First-principles data

formula, space group, functional, result
MgAg8Ga6, R-3, r²SCAN, minimum Ag–Ga interatomic distance 2.64 Å; closest Ag–Ag contact distance 2.80 Å; minimum Mg–Ag interatomic distance 2.98 Å
Au6Pd3Mn2, "C2/m, monoclinic", r²SCAN, minimum Pd–Au interatomic distance 2.80 Å; closest Au–Au contact distance 2.82 Å; minimum Mn–Au interatomic distance 2.82 Å
Ga4Co3Fe, "P4/mmm, tetragonal", r²SCAN, B0 160 GPa
Li4PoO4, Cmcm, r2SCAN shifted to the HSE06 gap, optical absorption edge at 1 μm⁻¹ (direct transitions only) 3.15 eV; theoretical blueshift of the absorption onset from the bandgap 0.07 eV; optical absorption edge at 10 μm⁻¹ (direct transitions only) 3.47 eV; direct contribution to the absorption coefficient at 589 nm 0.00 per μm; limiting efficiency of a 0.5-micrometre-thick solar cell based on the direct absorption spectrum 3.0 %